Calculated properties

Task: estimate the r2SCAN result for CsRb<sub>2</sub>Au<sub>3</sub>Sb<sub>2</sub> [R-3m].
Answer: hole effective mass m<sub>h</sub>* harmonically averaged over directions 0.476 m0

Q: What does LDA give for ZrIrLiAl [F-43m]?
A: The formation energy per atom is -0.8 eV per atom.

Task: estimate the PBEsol result for Hg<sub>3</sub>Zn<sub>5</sub>S<sub>5</sub>Se<sub>3</sub> [P3m1] (+1.2% isotropic strain within the (0001) plane).
Answer: lowest Γ-point phonon frequency excluding acoustic modes (imaginary reported as negative) 14.47 cm⁻¹

Task: estimate the r2SCAN+rVV10 result for Zr<sub>2</sub>Ge [P4/nmm].
Answer: calculated bandgap energy 0.0 eV